crystal; system; functional; remark; result
amorphous InGaZnO4; "Ga atom (bonded to 4 O; 3.07 Å from the defect) at an O vacancy holding one H (charge +1; as H on metal; the missing O was bonded to 1 In, 1 Ga and 1 Zn; nearest metals Zn at 2.0 Å, Ga at 2.0 Å, In at 2.5 Å, Ga at 2.7 Å and Ga at 3.1 Å)"; HSE06 on r²SCAN geometries; "such values missed their lab check; a learned potential made the glass"; quadrupole interaction constant C_Q of the ⁷¹Ga nucleus 19.1 MHz
glassy Ga2O3; "Ga atom (bonded to 4 O; 3.96 Å from the defect) at an O vacancy (charge 0; the missing O was bonded to 3 Ga; nearest metals Ga at 1.3 Å, Ga at 1.7 Å, Ga at 2.4 Å, Ga at 3.3 Å and Ga at 3.7 Å)"; LAK on r²SCAN geometries; "such values missed their lab check; a learned potential made the glass"; quadrupole interaction constant C_Q of the ⁷¹Ga nucleus 22.8 MHz
amorphous gallium-zinc oxide (5:1 Ga:Zn); "Ga atom (bonded to 4 O; 2.90 Å from the defect) at interstitial H (charge -1; as H on metal; nearest metals Ga at 1.7 Å, Ga at 2.0 Å, Ga at 2.2 Å, Ga at 2.7 Å and Ga at 2.9 Å)"; LAK on r²SCAN geometries; "such values missed their lab check; a learned potential made the glass; usually not the lowest form at this charge"; quadrupole interaction constant C_Q of the ⁷¹Ga nucleus -18.2 MHz
amorphous mixed oxide of indium, gallium and zinc in the atomic proportions 1:4:1; "Ga atom (bonded to 5 O; 3.78 Å from the defect) at interstitial H (charge -1; as a hydroxyl; nearest metals Ga at 2.4 Å, Ga at 2.5 Å, In at 2.6 Å, Ga at 2.7 Å and In at 2.9 Å)"; r2SCAN meta-GGA; "such values missed their lab check; a learned potential made the glass; metals trap two of the electrons, and in HSE06 such forms are almost never as stable as charge +1; includes a lasting rearrangement of the glass"; "quadrupole interaction constant C_Q of the ⁷¹Ga nucleus 18.5 MHz; EFG asymmetry parameter η 0.72"
amorphous indium-gallium oxide (1:1 In:Ga); Ga atom (bonded to 4 O at 1.83 to 1.87 Å), defect-free, quenched sample 4; LAK on r²SCAN geometries; "such values missed their lab check; a learned potential made the glass"; quadrupole interaction constant C_Q of the ⁷¹Ga nucleus 9.1 MHz
amorphous mixed oxide of indium, gallium and zinc in the atomic proportions 4:2:3; "Ga atom (bonded to 4 O; 2.62 Å from the defect) at an O vacancy (charge 0; the missing O was bonded to 2 In, 1 Ga and 1 Zn; nearest metals In at 1.7 Å, Zn at 1.9 Å, In at 2.5 Å, Ga at 2.6 Å and Zn at 3.5 Å)"; r2SCAN meta-GGA; "such values missed their lab check; a learned potential made the glass; it may ionize in a larger cell; the sign means little, as η is near 1"; "quadrupole interaction constant C_Q of the ⁷¹Ga nucleus 26.7 MHz; EFG asymmetry parameter η 0.95"
amorphous mixed oxide of indium, gallium and zinc in the atomic proportions 1:3:2; "Ga atom (bonded to 5 O; 3.69 Å from the defect) at an O vacancy holding one H (charge +1; as H on metal; the missing O was bonded to 1 In, 1 Ga and 1 Zn; nearest metals Zn at 1.7 Å, Ga at 2.0 Å, In at 2.6 Å, Ga at 3.1 Å and Ga at 3.2 Å)"; r2SCAN meta-GGA; "such values missed their lab check; a learned potential made the glass"; "quadrupole interaction constant C_Q of the ⁷¹Ga nucleus -28.6 MHz; EFG asymmetry parameter η 0.08"
amorphous indium-gallium oxide (1:5 In:Ga); "Ga atom (bonded to 4 O; 3.39 Å from the defect) at interstitial H (charge -1; as H on metal; nearest metals Ga at 1.5 Å, Ga at 2.8 Å, Ga at 3.1 Å, Ga at 3.3 Å and In at 3.4 Å)"; HSE06 on r²SCAN geometries; "such values missed their lab check; a learned potential made the glass; usually not the lowest form at this charge"; quadrupole interaction constant C_Q of the ⁷¹Ga nucleus 4.6 MHz
amorphous mixed oxide of indium, gallium and zinc in the atomic proportions 1:3:6; "Ga atom (bonded to 4 O; to 5 O without the defect; 2.27 Å from the defect) at an O vacancy (charge +2; the missing O was bonded to 2 In, 1 Ga and 1 Zn; nearest metals In at 2.0 Å, Zn at 2.2 Å, Ga at 2.3 Å, In at 2.7 Å and Zn at 3.3 Å)"; HSE06 on r²SCAN geometries; "such values missed their lab check; a learned potential made the glass; includes a lasting rearrangement of the glass"; quadrupole interaction constant C_Q of the ⁷¹Ga nucleus 25.0 MHz
amorphous mixed oxide of indium, gallium and zinc in the atomic proportions 2:1:1; "Ga atom (bonded to 4 O; 3.52 Å from the defect) at an O vacancy (charge +2; the missing O was bonded to 2 In and 2 Zn; nearest metals Zn at 2.2 Å, Zn at 2.4 Å, In at 2.5 Å, In at 2.7 Å and Ga at 2.9 Å)"; r2SCAN meta-GGA; "such values missed their lab check; a learned potential made the glass; includes a lasting rearrangement of the glass"; "quadrupole interaction constant C_Q of the ⁷¹Ga nucleus 22.1 MHz; EFG asymmetry parameter η 0.34"
amorphous gallium-zinc oxide (2:1 Ga:Zn); Ga atom (bonded to 5 O at 1.88 to 2.17 Å), defect-free, quenched sample 1; r²SCAN with semicore states; "such values missed their lab check; a learned potential made the glass"; quadrupole interaction constant C_Q of the ⁷¹Ga nucleus -12.1 MHz
amorphous mixed oxide of indium, gallium and zinc in the atomic proportions 1:1:2; "Ga atom (bonded to 4 O; 2.98 Å from the defect) at an O vacancy (charge +2; the missing O was bonded to 1 Ga and 2 Zn; nearest metals Zn at 2.4 Å, Zn at 2.5 Å, Ga at 3.0 Å, Zn at 3.6 Å and Zn at 3.6 Å)"; HSE06 on r²SCAN geometries; "such values missed their lab check; a learned potential made the glass"; quadrupole interaction constant C_Q of the ⁷¹Ga nucleus 21.9 MHz
amorphous mixed oxide of indium, gallium and zinc in the atomic proportions 3:1:2; "Ga atom (bonded to 4 O; to 5 O without the defect; 3.46 Å from the defect) at interstitial H (charge +1; as a hydroxyl; nearest metals Zn at 2.5 Å, In at 2.5 Å, Zn at 2.7 Å, In at 2.8 Å and Ga at 3.5 Å)"; HSE06 on r²SCAN geometries; "such values missed their lab check; a learned potential made the glass; includes a lasting rearrangement of the glass"; quadrupole interaction constant C_Q of the ⁷¹Ga nucleus -13.8 MHz